We ran DFT (r2SCAN) on La2CoAlO6 in R-3 and found that its hole conductivity effective mass (directional harmonic mean) is 3.392 m₀.
We ran hybrid DFT (HSE06) on Ca3SeTe2 in P-3m1 and found that its hole conductivity effective mass (directional harmonic mean) is 0.361 m₀.
We ran optB86b-vdW on Ca2MgN4W in Pmn21, no. 31 and found that its hole conductivity effective mass (directional harmonic mean) is 2.210 m₀.
When MgSe4SiTl2 in I-42m, no. 121 is calculated with DFT (r2SCAN), the hole conductivity effective mass (directional harmonic mean) is 0.622 m₀.
When Pb4CdSTe4 in R-3m is calculated with DFT (PBEsol), the hole conductivity effective mass (directional harmonic mean) is 0.197 m₀, the modulus of rigidity (Hill average) is 20.99 GPa, the Hill-averaged Young's modulus is 55.19 GPa, the C11 is 76.71 GPa and the C12 is 34.37 GPa.
When CdHgSi2Te8Tl4 in P-42m, no. 111 is calculated with optPBE-vdW, the hole conductivity effective mass (directional harmonic mean) is 0.652 m₀.
When NiC4N2H8O4 in C2/m, no. 12 is calculated with rVV10, the hole conductivity effective mass (directional harmonic mean) is 1.496 m₀ and the maximum spin magnetic moment on a single atom is 1.591 Bohr magnetons.
When In2NbO8Ta in P2, no. 3 is calculated with hybrid DFT (HSE06), the hole conductivity effective mass (directional harmonic mean) is 1.874 m₀ and the mixing enthalpy with respect to P2/c InTaO4 and P2/c InNbO4 is -0.053 meV/atom.
When BiInSe3 in Pnma, no. 62 is calculated with DFT (LDA), the hole conductivity effective mass (directional harmonic mean) is 0.918 m₀.
When K2PbSeTe in P21/m is calculated with DFT (r2SCAN), the hole conductivity effective mass (directional harmonic mean) is 0.706 m₀.
When N4Sc2SnZn in Pm, no. 6 is calculated with LAK, the hole conductivity effective mass (directional harmonic mean) is 2.368 m₀.
We ran DFT (LDA) on a freestanding sheet of 1T-SSeSn (3 layers) and found that its hole conductivity effective mass (directional harmonic mean) is 0.658 m₀.
We ran hybrid DFT (HSE06) on HgMg4PbSe4Te2 in Cm, no. 8 and found that its hole conductivity effective mass (directional harmonic mean) is 1.059 m₀.
We ran mBJ on Ba4Bi3LiO12 in Im-3m, no. 229 and found that its hole conductivity effective mass (directional harmonic mean) is 1.501 m₀.
We ran DFT (LDA) on Br3CsZn in C2/m, no. 12 (remark: doubtful: it relaxed to a cell whose proportions differ from the given one's by over 8%) and found that its hole conductivity effective mass (directional harmonic mean) is 0.833 m₀, its modulus of rigidity (Hill average) is 7.56 GPa, its Hill-averaged Young's modulus is 19.92 GPa, its Poisson's ratio from the Hill-averaged bulk and shear moduli is 0.317 and its longitudinal wave velocity of the polycrystalline aggregate is 2.461 km/s.
When Li4BaSrO4 in C2/m is calculated with WC (remark: doubtful), the hole conductivity effective mass (directional harmonic mean) is 1.434 m₀.
We ran SCAN+rVV10 on CdHgMgTe4Zn in I-4, no. 82 and found that its hole conductivity effective mass (directional harmonic mean) is 0.197 m₀ and its mixing enthalpy with respect to I-4 MgCd2HgTe4 and I-4 MgZn2HgTe4 is 1.978 meV/atom.
We ran r²SCAN+D3(BJ) on Ca3Cl4S2Sr in Pm, no. 6 and found that its hole conductivity effective mass (directional harmonic mean) is 1.083 m₀, its modulus of rigidity (Hill average) is 13.80 GPa, its Hill-averaged Young's modulus is 34.80 GPa, its mixing enthalpy with respect to R-3m Ca2SCl2 and R-3m Sr2SCl2 is 7.278 meV/atom and its Poisson's ratio from the Hill-averaged bulk and shear moduli is 0.261.
When Bi2Sb4SeTe8 in Cm is calculated with HLE16, the hole conductivity effective mass (directional harmonic mean) is 0.241 m₀.
When Mg2PbSe2Te in Cmc21, no. 36 is calculated with EV93, the hole conductivity effective mass (directional harmonic mean) is 1.418 m₀.
When MgCd2ZnSe4 in P3m1 is calculated with vdW-DF3-opt1, the hole conductivity effective mass (directional harmonic mean) is 0.255 m₀.
When As2CsF8K in C2, no. 5 is calculated with revTPSS (remark: doubtful), the hole conductivity effective mass (directional harmonic mean) is 6.611 m₀.
We ran DFT (r2SCAN) on In2O5Zn2 in R3m, no. 160 and found that its hole conductivity effective mass (directional harmonic mean) is 1.928 m₀.
We ran N12 on HfMoO4 in I41/amd, no. 141 and found that its hole conductivity effective mass (directional harmonic mean) is 2.201 m₀ and its maximum spin magnetic moment on a single atom is 1.710 Bohr magnetons.